Calculated properties

r2SCAN+rVV10 + transition-state theory with a kT/h prefactor gives three-coordinated Si defect (2 × Si, 1 × O neighbors) near the interface of Si(001) with HfSiO$_{4}$ (0.7 Å into the Si from interface 1, the upper (001) face of Si against HfSiO4, total charge 0, reaction: Si-H + HCl → Si-Cl + H2) (remark: one path at one site in one model; not checked against measurements) a log10 of the ZPE-corrected forward rate constant in s⁻¹ at 125 °C of 4.4 and a log10 of the ZPE-corrected forward rate constant in s⁻¹ at 400 °C of 8.1. r2SCAN+rVV10 gives the reaction N2H4(g) → N2H3* + H* (dissociative adsorption; N2H3 goes to the Al atom and H to the N atom) at two top atoms that face each other across a trough (bare Al and bare N) on bare AlN (10$\bar{1}$0) surface (1.23 nm² supercell) a zero-point energy correction to the activation barrier from the adsorbed state of -0.11 eV, a ZPE correction to the TS energy (relative to separated reactants) of -0.04 eV, a ZPE correction to E$_{ads}$ (before reaction) of 0.07 eV and a zero-point energy correction to ΔE$_{rxn}$ (separated reactants → product) of 0.05 eV. r2SCAN molecular dynamics gives the recoil ejection of O from the surface of pristine W(110) after an uptake of 21.2 O atoms nm⁻² (single recoil event of 9.18 eV, outermost O knocked outward at 0° to the surface normal, 1 O-W bond to the substrate, 0.85 nm² supercell at 0 K) a peak magnitude of the restoring force acting on the O recoil of 7.59 eV/Å, an O rise at F$_{max}$ of 0.53 Å, a zenith angle of the direction of travel as the ejected O clears the surface of 53 deg, a lateral kinetic energy of the O atom as it clears the surface of 0.43 eV, a kinetic energy in the slab upon escape of the oxygen atom of 0.29 eV and a largest slab-atom displacement at the moment the ejected O comes clear of 0.34 Å. r2SCAN ΔSCF on r2SCAN+rVV10 geometries gives a C atom (bonded to 3 H and C; 3.1 Å above the adsorbate-free surface's top heavy atom) of intact adsorbed AlEt3 on bare Ge(100), with buckled dimers (p(2×2)) (coverage 0.78 per nm²) (remark: its lab check passed, but had no case like this; at best metastable, as a reacted form is lower) a binding energy E$_{b}$ of the carbon 1s level with respect to the vacuum level of the surface without adsorbates (calibrated to one measured line) of 288.86 eV. DFT-r2SCAN predicts that an In atom (neighbours O at 2.15, 2.18, 2.19 and 2.19 Å; H at 1.84 Å; nearest metal Zn at 2.86 Å; 1.84 Å from the defect) at an O vacancy holding one H (charge -1; as H on metal; the missing O was bonded to 4 In; nearest metals In at 1.7 Å, In at 2.4 Å, In at 2.4 Å, In at 2.8 Å and Zn at 3.4 Å) in amorphous indium-zinc oxide (5:1 In:Zn) (remark: not checked against measurements; a learned potential made the glass; metals trap two of the electrons, and in HSE06 such forms are almost never as stable as charge +1; without the cell's charged background, about 0.2 eV higher per unit of positive charge; with the core hole its sign may differ) has an initial-state In 1s core-level binding energy shift relative to the In average in the defect-free film of 0.05 eV and an In 1s BE shift (initial state only, same atom, defective minus pristine) of 0.04 eV. RPBE//rev-vdW-DF2 gives the reaction MoCp(CO)2(NO)* → Mo(CO)2(NO)* + (Cp)* on Mo(110) precovered with 9.1 CO per nm² (surface cell area 1.75 nm²) (remark: an adsorbed state may be short-lived; a lower path may have been missed; only an estimate, as no saddle converged) an energy barrier for the surface reaction from the adsorbed initial state of 3.83 eV. r2SCAN ΔSCF gives a chlorine dopant on a selenium site complexed with a tantalum dopant on a tungsten site in 2H-WSe$_{2}$ (2H polytype, at the measured lattice, charge 0, atom: Ta with 1 Cl at 2.50 Å and 5 Se at 2.54 to 2.56 Å, part of the defect) (remark: such values missed their lab check, which had only other elements; the frozen core may make Ta's shifts 10 to 20% too large) a ΔE$_{B}$(Ta 4f) relative to Ta_W (q = -1) of 0.67 eV, an initial-state contribution to the Ta 4f core-level shift relative to substitutional Ta on the W site in charge state -1 of 0.68 eV and a final-state component of the Ta 4f CLS (vs. Ta_W with q = -1) of -0.01 eV. BEEF-vdW + harmonic transition-state theory on rescaled rev-vdW-DF2 geometries and vibrations gives outward S diffusion at Ta(110) (θ_S = 1.6 nm⁻², IS: lowest subsurface minimum at depth ≤ 2.15 Å, FS: lowest on-surface minimum) (remark: not checked against measurements; a host atom moved far off its site; the saddle leads to a state with a displaced host atom) a log10 of the rate coefficient in 1/s at 200 °C of 10.8, a log10 of the rate coefficient in 1/s at 300 °C of 11.2 and a log10 of the rate coefficient in 1/s at 400 °C of 11.4. LAK on r2SCAN geometries gives bulk ZnTe (F-43m) in which 3.12% of the zinc sites are occupied by gallium (impurity density 5.6×10²⁰ cm⁻³) (periodic dopant array, charge state q = 0, cell fixed to the undoped r2SCAN+rVV10 lattice, no SOC) (remark: not checked against measurements) a theoretical mean energy of the majority-spin Ga s level in the gap above the valence band edge of 1.61 eV, a theoretical minimum energy of the majority-spin Ga s impurity band in the band gap, measured from the valence-band edge of 1.31 eV, a theoretical E$_{top}$(Ga s, majority spin, in gap) − E$_{VBM}$ of 1.69 eV, a fractional occupation of the majority-spin Ga s level within the gap of 100 % and a localisation on Ga of the majority-spin Ga s defect level in the gap of 30 %. harmonic transition-state theory on r2SCAN+rVV10//rev-vdW-DF2 predicts that the reaction SiClF2* → SiClF* + F* on Co/Si-terminated CoSi2(110) (remark: the same calculation in rev-vdW-DF2 missed its lab check on barriers) has a log10 k$_{f}$(200 °C) in s⁻¹ of 8.3, a log10 k$_{f}$(300 °C) in s⁻¹ of 9.1, a log10 k$_{f}$(400 °C) in s⁻¹ of 9.7 and a lg(k$_{rev}$/s⁻¹) at 300 °C, site-normalised, unit coverages of 11.2. r2SCAN+rVV10 predicts that the reaction O-InEt2* + H2O → O-InEt(OH)* + C2H6 (co-reactant's ligand exchange; following O-H* + InEt3 → O-InEt2* + C2H6; the grafted In is bonded to one O and one OH of the surface) on α-cristobalite SiO$_{2}$(101) with a single-silanol surface concentration of 4.9 × 10¹⁴ cm⁻² (1.63 nm² supercell) (remark: this method missed its lab check on barriers) has an energy barrier relative to the adsorbed reactants of 1.07 eV, an energy of the transition state with respect to the infinitely separated reactants of 0.28 eV and a ΔE‡_rev (adsorbed products → TS) of 1.01 eV. DFT-HSE06 predicts that a tungsten dopant on a silicon site in Si$_{2}$ON$_{2}$ in No. 36 (remark: a charge may not be stable; a further charge may be stable; the carriers may be the host's own) has a lowest stable defect charge state of -4 e.